With DFT-HSE06, we obtain for the (Mg_Hf–Sc_Hf) defect complex in ordered Hf₀.₅Zr₀.₅O₂ [Pc, No. 7] (an ordered alloy) (remark: the host may rearrange around Mg_Hf–Sc_Hf(+1); the host may rearrange around Mg_Hf(+1); a lower state of Mg_Hf(+1) may be missing) a binding energy (positive if they attract) (Mg_Hf(+1) + Sc_Hf(0) → Mg_Hf–Sc_Hf(+1)) of 1.14 eV.